Simulation summary

Within WC, a MoNb(110) slab (space group Pm$\bar{3}$m, #221) (13.6 Å slab) is found to have a density of states N(E) averaged over approximately E$_{F}$ ± 0.2 eV of 0.824 states/eV per atom. Ag$_{2}$Al (space group C2/c, #15) was studied in DFT (PBEsol), where its volume equals 16 Å³ per atom. A neutral argon interstitial defect in MnO$_{6}$RaTe (space group P312, #149) (27-atom supercell, referenced to the pure elements) was studied in DFT (r2SCAN), where its defect formation enthalpy ΔH$_{f}$ equals 2.2 eV. LaNa$_{2}$S$_{4}$Y (space group P2/m, #10) was studied in vdW-DF2, where its G$_{H}$ equals 25.55 GPa, its VRH-averaged elastic modulus E equals 63.54 GPa, its polycrystalline Poisson's ratio ν (Hill average) equals 0.243, its v$_{L}$ (polycrystal) equals 4.778 km/s, its transverse sound velocity v$_{t}$ of the polycrystalline aggregate equals 2.783 km/s and its Debye temperature from elastic wave velocities equals 313.1 K. barium iridate (BaIrO$_{3}$) (space group P6$_{3}$mc, #186) was studied in DFT (PBEsol) (remark: doubtful: two programs disagree under PBEsol), where its extinction coefficient k at 193 nm equals 1.058. Mg$_{4}$NbRh$_{5}$ (space group P4/mmm, #123) was studied in rev-vdW-DF2 (remark: doubtful: it includes the strain energy of another functional's geometry), where its formation energy per atom equals -0.5 eV atom⁻¹. a Pt$_{2}$Si$_{3}$Y$_{3}$(110) slab (space group Cmcm, #63) (7.8 Å slab) was studied in hybrid DFT (HSE06), where its work function equals 3.3 eV. Lanthanum replacing europium in Al$_{4}$EuIrSi$_{2}$ (space group P4/mmm, #123) (1 out of 4) was studied in DFT (PBEsol), where its density of states N(E) averaged over approximately E$_{F}$ ± 0.4 eV equals 0.496 states/eV per atom, its spin polarisation near the Fermi level equals 44.88 %, its net magnetic moment of the simulation cell (spin only) equals 20.21 μB and its largest local spin magnetic moment μ$_{spin}$ equals 6.732 μB. Within N12, Ga substituting for In in PtIn2 (space group Fm-3m) (2.5% Ga) is found to have a density of states N(E) averaged over approximately E$_{F}$ ± 0.4 eV of 0.391 states/eV per atom. In$_{2}$MgRh (space group Cmcm, #63) was studied in hybrid DFT (HSE06), where its density of states N(E) averaged over approximately E$_{F}$ ± 0.4 eV equals 0.298 states/eV per atom. GeS$_{2}$Se$_{2}$Sn (space group P1, #1) was studied in HSE06+D3 (remark: doubtful), where its orientationally averaged effective hole mass (harmonic average) equals 0.558 m_e. Within DFT (PBEsol), Au$_{7}$Ca$_{6}$Ga (space group P1, #1) (well-separated dopants) (remark: doubtful: the cells may differ in a second way, such as a distortion that only some of them made, so their differences needn't come from the stated change) is found to have an energy of the pair relative to the two isolated defects of -0.214 eV. A (001)-cut slab of CsNaS$_{2}$Zn (≈8-Å-thick layer with the outermost S substituted by Te, indices in the ordered crystal's lattice basis) was studied in PBEsol+D3(BJ), where its electron affinity equals 2.9 eV. an OTi$_{2}$Zn(110) slab (space group Cmcm, #63) (8.7 Å slab) was studied in hybrid DFT (HSE06), where its work function equals 3.0 eV. Within DFT (r2SCAN), the (111) surface of platinum(II,IV) oxide (Pt$_{3}$O$_{4}$) (space group Pm$\bar{3}$n, #223) (4.8 Å slab) is found to have a work function of 5.5 eV. a TaZn$_{8}$(100) slab (space group I4/mmm, #139) (8.2 Å slab) was studied in hybrid DFT (HSE06), where its work function equals 4.1 eV.